Simulation summary

crystal	symmetry	system	method	result	experimental value
(011) Zn3TiVN5 surface	P21	-	DFT-r2SCAN	surface formation energy 1.65 J/m2	-
rhombohedral As2Te3	-	start: HSE06	G0W0@HSE06	min. E_g^dir (G0W0, HSE06 start) 0.36 eV; G0W0 offset of the lowest direct gap above the band gap (HSE06 starting point) 0.02 eV	As2Te3 (monoclinic, C2/m): band gap 1.0 eV (0 K)
Cu2CdP8	P21/c	-	r²SCAN+rVV10	heat of formation -0.14 eV atom⁻¹	-
Li11Pt2Au2	P4/mmm	-	DFT-r2SCAN	shear modulus μ 18 GPa; elastic modulus (E) 48 GPa	-